DFT results

Pt4AuCuSn2 (Amm2) | r²SCAN | average volume per atom 17 Å³ per atom
GeO2 (Cc, monoclinic), +0.75% isotropic strain within the (001) plane | GGA-PBE | lattice parameter a 5.237 Å | cell length b 9.101 Å | cell length c 8.614 Å | calculated density 3.386 g cm⁻³ | ⟨d_NN⟩ 1.761 Å | minimum first-shell distance around Ge 1.756 Å; vs experiment: unstrained GeO2 (amorphous, vitreous): density 3.637 g/cm³ (298 K)
NbTiS4, nanosheet | r²SCAN | DOS near E_F (about ±0.2 eV) 0.200 states/eV per atom | spin polarization around the Fermi energy 94.24 % | largest atomic spin magnetic moment 0.350 Bohr magnetons
Sr2ZrHfO6 (I4/m, tetragonal) | GGA-PBE | calculated density 6.391 g cm⁻³ | ⟨d_NN⟩ 2.197 Å | lattice parameter a 5.797 Å | cell length c 8.364 Å | shortest interatomic distance involving Zr 2.101 Å